Calculated properties

- alpha-Sr3P2O8, uniaxial ε_[11-20] = +2%, ε_⊥ = 0: LDA computed band gap 5.3 eV
- Cd3Zn2S5 (R3m, no. 160): PBE computed smallest direct gap 1.178 eV
- KLiNb2O6 (R32, no. 155): PBEsol lowest optical phonon at the zone centre (negative if imaginary) -187.3 cm⁻¹
- CsCl-type TiCo, -0.75% uniaxial strain parallel to [111]: LDA (VWN) (remark: doubtful) computed band gap 0.0 eV [experiment: unstrained TiCo (Pm-3m): band gap 0 eV (a metal, no gap)]